crystal	system	functional	remark	result
Ni(CO)4 adsorbed on Ni-terminated δ-Ni2Si(100) (axes b < a < c) precovered with 2.9 N(CH3)2 per nm²	1.05 nm² cell	rev-vdW-DF2	this method missed its lab check on clean surfaces; the layer rearranges into a higher form than its reference, and a lower one may exist; an adsorbed state may be short-lived; it may split as it lands	ΔE_ads (negative for stable adsorption) -1.67 eV; E_ads − E_ads(clean surface), positive if weaker 0.36 eV
Cu(Me-amd) adsorbed on Al/Cu-terminated θ-CuAl2(101)	Me-amd: N,N'-dimethylacetamidinate	rev-vdW-DF2	this method missed its lab check	ΔE_ads (negative for stable adsorption) -4.76 eV; formation energy (reference phases: Cu(s), CH4(g), NH3(g), H2(g)) 2.74 eV
CO2 on the fully Si–Cl terminated Si(111) surface	coverage 0.87 per nm², intact	r2SCAN+rVV10	not checked against measurements	binding energy to the surface (negative if bound) -0.15 eV
ZrCpCl3 adsorbed on Al-terminated D023-ZrAl3(110)	-	RPBE//rev-vdW-DF2	the same calculation in rev-vdW-DF2 missed its lab check	ΔE_ads (negative for stable adsorption) -0.15 eV; formation energy (reference phases: Zr(s), CH4(g), HCl(g), H2(g)) 1.06 eV
Hf(NEtMe)4 adsorbed on GaN(0001), with NH2 on three in four of the top Ga atoms and NH3 on the rest	coverage 0.95 per nm², intact	ωB97M-V//r2SCAN+rVV10	not checked against measurements; the slab has an unscreened polarization field	binding energy to the surface (negative if bound) -1.03 eV
Ti(NMe2)4 adsorbed on bare hexagonal La2O3(0001)	coverage 0.83 per nm², intact	HSE06-D3//r2SCAN+rVV10	not checked against measurements	binding energy to the surface (negative if bound) -2.45 eV
Si-terminated tetragonal MoSi2(112) with 2.4 (CH3)3CN per nm² preadsorbed plus adsorbed atomic I	1.65 nm² cell	rev-vdW-DF2	this method missed its lab check on clean surfaces	ΔE_ads (negative for stable adsorption) -2.52 eV
Hf(NMe2)4 adsorbed on Ge(110), with one H on each top Ge atom	coverage 0.74 per nm², intact	rev-vdW-DF2//r2SCAN+rVV10	not checked against measurements	binding energy to the surface (negative if bound) -0.54 eV
O2 adsorbed on Ir(111) precovered with 2.5 Me-amd per nm²	1.61 nm² cell, Me-amd: N,N'-dimethylacetamidinate	optB88-vdW//rev-vdW-DF2	the same calculation in rev-vdW-DF2 missed its lab check on clean surfaces; an adsorbed state may be short-lived	ΔE_ads (negative for stable adsorption) -1.97 eV
atomic N on hydroxylated monoclinic ZrO2(001) bearing 7.5 bridging OH per square nanometre	coverage 0.93 per nm²	rev-vdW-DF2//r2SCAN+rVV10	not checked against measurements; a bond of the surface opens	binding energy to the surface (negative if bound) -2.02 eV; adsorption energy E_ads, with ½ E(N2) as the adsorbate reference 3.14 eV
AlI3/CoAl(110) adsorption system (Al/Co-terminated, 6.6 CO/nm² preadsorbed)	0.91 nm² cell	optB88-vdW//rev-vdW-DF2	the same calculation in rev-vdW-DF2 missed its lab check on clean surfaces	ΔE_ads (negative for stable adsorption) -1.51 eV
W(NtBu)2(NMe2)2 adsorbed on fluorinated wurtzite ZnO(10-10), with 11.9 F per nm²	coverage 0.50 per nm², intact	r2SCAN+rVV10	not checked against measurements; the surface is metastable, as it has a lower form; a bond of the surface opens	binding energy to the surface (negative if bound) -2.52 eV
(CH3)3CNH2 adsorbed on Ru(0001) precovered with hexafluoroacetylacetonate at 1.3 per nm²	1.59 nm² cell, hfac: hexafluoroacetylacetonate	RPBE//rev-vdW-DF2	the same calculation in rev-vdW-DF2 missed its lab check on clean surfaces	ΔE_ads (negative for stable adsorption) -0.47 eV
MoF5 on Mo(110) with 10.7 preadsorbed CO per nm²	1.12 nm² cell	RPBE//rev-vdW-DF2	the same calculation in rev-vdW-DF2 missed its lab check on clean surfaces	ΔE_ads (negative for stable adsorption) 0.81 eV
SiH3Cl coadsorbed with a pre-existing Cp adlayer (1.9 per nm²) on Co/Si-terminated CoSi(100)	1.56 nm² cell	r2SCAN+rVV10//rev-vdW-DF2	the same calculation in rev-vdW-DF2 missed its lab check on clean surfaces; it may split as it lands; the slab's lower magnetic state isn't used	ΔE_ads (negative for stable adsorption) -1.90 eV
HNMe2 adsorbed on hydroxylated MgO(111), with 13.1 bridging OH per nm²	coverage 1.09 per nm², intact	r2SCAN+rVV10	not checked against measurements	binding energy to the surface (negative if bound) -0.47 eV
HCOOH adsorbed on the clean Pt(111) surface	coverage 0.94 per nm², intact	rev-vdW-DF2	the same calculation in r2SCAN+rVV10 missed its lab check	binding energy to the surface (negative if bound) -0.59 eV
IrCl(CO)3 on Al/Ir-terminated IrAl(110) with 15.6 preadsorbed Ir atoms per nm²	1.02 nm² cell	optB88-vdW//rev-vdW-DF2	the same calculation in rev-vdW-DF2 missed its lab check on clean surfaces; it may split as it lands	ΔE_ads (negative for stable adsorption) -3.97 eV
atomic Cl adsorbed on Si-terminated C54-TiSi2(111) precovered with 10.3 CH3 per nm²	1.36 nm² cell	optB88-vdW//rev-vdW-DF2	the same calculation in rev-vdW-DF2 missed its lab check on clean surfaces; the surface itself rearranges; the layer rearranges into a higher form than its reference, and a lower one may exist; an adsorbed state may be short-lived; the layer has a lower arrangement that the search missed; may include a further rebuilding of the surface	ΔE_ads (negative for stable adsorption) -3.08 eV
clean GaP(110) with adsorbed CF2	coverage 0.80 per nm², intact	ωB97M-V//r2SCAN+rVV10	the same calculation in r2SCAN+rVV10 missed its lab check; a bond of the surface opens	binding energy to the surface (negative if bound) -1.21 eV
atomic F on Si-terminated NbSi2(10-12) with 13.7 Si per nm² preadsorbed	1.53 nm² cell	r2SCAN+rVV10//rev-vdW-DF2	the same calculation in rev-vdW-DF2 missed its lab check on clean surfaces; the surface itself rearranges; the layer has a lower arrangement that the search missed	ΔE_ads (negative for stable adsorption) -5.45 eV; E_ads − E_ads(clean surface), positive if weaker -0.37 eV
Rh(C2H4)2(O2C5H7) adsorbed on Zn-precovered Rh(111) at 15.9 Zn nm⁻²	1.57 nm² cell, acac: acetylacetonate	optB88-vdW//rev-vdW-DF2	the same calculation in rev-vdW-DF2 missed its lab check on clean surfaces	ΔE_ads (negative for stable adsorption) -1.03 eV
SiH3CH3 adsorbed on the Si-terminated Mo3Si(110) surface pre-covered by 17.7 F nm⁻²	1.35 nm² cell	rev-vdW-DF2	this method missed its lab check on clean surfaces; the surface itself rearranges	ΔE_ads (negative for stable adsorption) -0.25 eV
SiH3(NMe2) adsorbed on a free monolayer of MoSe2	coverage 0.66 per nm², intact	r2SCAN+rVV10	not checked against measurements	binding energy to the surface (negative if bound) -0.45 eV
Ru(EtCp)2 adsorbed on Al-terminated RuAl(100) precovered with 2.5 CH3 per nm²	1.61 nm² cell	RPBE//rev-vdW-DF2	the same calculation in rev-vdW-DF2 missed its lab check on clean surfaces	ΔE_ads (negative for stable adsorption) 0.31 eV; E_ads − E_ads(clean surface), positive if weaker 0.02 eV
acetylacetone (enol) adsorbed on AlN(10-10), with one OH on each top Al and one H on each top N	coverage 1.08 per nm², intact	r2SCAN+rVV10	not checked against measurements; the surface is metastable, as it has a lower form	binding energy to the surface (negative if bound) -0.69 eV
PtCl2(CO)2 on the Si-terminated PtSi(011) surface (axes b < a < c) with a precoverage of 17.7 Pt per nm²	1.58 nm² cell	optB88-vdW//rev-vdW-DF2	the same calculation in rev-vdW-DF2 missed its lab check on clean surfaces; the surface itself rearranges; an adsorbed state may be short-lived	ΔE_ads (negative for stable adsorption) -2.78 eV
SiH2(CH3)2/W(110) adsorption system	-	r2SCAN+rVV10//rev-vdW-DF2	the same calculation in rev-vdW-DF2 missed its lab check	ΔE_ads (negative for stable adsorption) -2.74 eV; formation energy w.r.t. CH4(g) + SiH4(g) + H2(g) -2.24 eV
CH3Cl on the (001) face of Al/Cu-terminated η2-CuAl in the b < c < a setting	-	optB88-vdW//rev-vdW-DF2	the same calculation in rev-vdW-DF2 missed its lab check	ΔE_ads (negative for stable adsorption) -0.49 eV; formation energy w.r.t. CH4(g) + HCl(g) + H2(g) 0.34 eV
Ni(CO)4 adsorbed on Al/Ni-terminated NiAl(110) precovered with 10.7 H per nm²	0.94 nm² cell	r2SCAN+rVV10//rev-vdW-DF2	the same calculation in rev-vdW-DF2 missed its lab check on clean surfaces; the layer rearranges into a higher form than its reference, and a lower one may exist	ΔE_ads (negative for stable adsorption) -1.21 eV; E_ads − E_ads(clean surface), positive if weaker 0.91 eV
WOF4_ad on the Si termination of tetragonal WSi2(112) already bearing O adatoms at an areal density of 12.1 nm⁻²	1.24 nm² cell	RPBE//rev-vdW-DF2	the same calculation in rev-vdW-DF2 missed its lab check on clean surfaces; the surface itself rearranges; an adsorbed state may be short-lived; it may split as it lands; may include a further rebuilding of the surface	ΔE_ads (negative for stable adsorption) 0.63 eV; E_ads − E_ads(clean surface), positive if weaker 0.64 eV
CHF3 adsorbed on the clean Ta(110) surface	coverage 0.81 per nm², intact	vdW-DF2	the same calculation in r2SCAN+rVV10 missed its lab check; the program warned about an electronic state	binding energy to the surface (negative if bound) -0.16 eV